Calculations on a tetragonal Sr₂CaBN₃(1 1 0) slab (space group P4/mmm, no. 123) (Sr₂CaBN₃-terminated, with Sr₂CaBN₃ beneath) with r2SCAN yield a perpendicular relaxation of the outermost calcium atoms away from the slab's central plane of -0.32 Å, a perpendicular relaxation of the outermost boron atoms away from the slab's central plane of 0.03 Å and a perpendicular relaxation of the outermost strontium atoms away from the slab's central plane of 0.09 Å.
Calculations on a tetragonal AgHg₂InTe₄(0 0 1) slab (space group I4̄2m, no. 121) (terminated by a half layer of Hg, with 2 Te beneath) with r2SCAN+rVV10 yield a perpendicular relaxation of the outermost mercury atoms away from the slab's central plane of -1.46 Å.
Calculations on a hexagonal La₃CoInS₇(101̄0) slab (space group P6₃, no. 173) (S-terminated, with S and La beneath) with r2SCAN yield a perpendicular relaxation of the outermost sulfur atoms away from the slab's central plane of -0.38 Å.
With r2SCAN, we obtain for the (10-14) surface of Ba6Y2W3O18 (space group R-3m) (ending in Ba over O) a perpendicular relaxation of the outermost barium atoms away from the slab's central plane of -0.19 Å.
With r2SCAN, we obtain for a tetragonal LuTaO₄(0 0 1) slab (space group I4₁/a, no. 88) (terminated by 2 O, with LuTa beneath) a perpendicular relaxation of the outermost oxygen atoms away from the slab's central plane of -0.06 Å.
Calculations on the (111) surface of VIr3 (space group Pm-3m) (ending in VIr3 over VIr3) with r2SCAN yield a perpendicular relaxation of the outermost vanadium atoms away from the slab's central plane of -0.13 Å and a perpendicular relaxation of the outermost iridium atoms away from the slab's central plane of -0.05 Å.
Calculations on a monoclinic Er₂Fe₂Si₂C(1 0 0) slab (space group C2/m, no. 12) (terminated by a half layer of C, with Er beneath) with r2SCAN yield a perpendicular relaxation of the outermost carbon atoms away from the slab's central plane of -0.34 Å.
Calculations on a rhombohedral Ca₂Hf₇O₁₆(011̄2) slab (space group R3̄, no. 148) (O-terminated, with O and Hf beneath) with r2SCAN yield a perpendicular relaxation of the outermost oxygen atoms away from the slab's central plane of 0.11 Å.
Calculations on a monoclinic C₈H₁₂Li₂N₂O₁₃(0 1 0) slab (space group P2₁/m, no. 11) (terminated by HO₂ (out of C₂HO₂), with 2 H, 2 C (out of C₂HO₂), O, O, O, 2 C, 3 H, Li₂O₃N₂, 3 H, 2 C, O, O, O and C₂HO₂ beneath) with r2SCAN+rVV10 yield a perpendicular relaxation of the outermost oxygen atoms away from the slab's central plane of -0.04 Å and a perpendicular relaxation of the outermost hydrogen atoms away from the slab's central plane of -0.02 Å.
Calculations on the (20-1) surface of Ca2CuGe2 (space group C2/m) (ending in Ca over CaGe) with r2SCAN yield a perpendicular relaxation of the outermost calcium atoms away from the slab's central plane of -0.01 Å.
Calculations on a triclinic CaGe₂O₅(1 0 0) slab (O-terminated, with Ca beneath) with r2SCAN yield a perpendicular relaxation of the outermost oxygen atoms away from the slab's central plane of -0.34 Å.
With r2SCAN, we obtain for an orthorhombic Nd₂Zn₅Sn(0 0 1) slab (space group Cmcm, no. 63) (terminated by a half layer of NdZnSn, with Zn beneath) a perpendicular relaxation of the outermost zinc atoms away from the slab's central plane of -1.39 Å, a perpendicular relaxation of the outermost neodymium atoms away from the slab's central plane of -0.16 Å and a perpendicular relaxation of the outermost tin atoms away from the slab's central plane of -0.09 Å.